Calculated properties

## orthorhombic GaAl₄PAs₄ (Imm2), (010) surface, 10.0 Å thick layer
HSEsol results
E_vac − E_CBM: 4.34 eV

## tetragonal Nb₂Ru₃In (P4/mmm), (110) surface, 6.7 Å thick layer
HISS results
calculated energy gap: 0.00 eV

## monoclinic ZnSnPSb (Cc), (010) surface, 12.7 Å thick layer
r2SCAN+SOC results
remark: doubtful: it includes the strain energy of another functional's geometry
E_surf: 0.62 J m-2

## Cr3Si-type Nb₃Pt, Cr_{Nb} center, 1 out of 24
r2SCAN+rVV10 results
substitution energy: 0.60 eV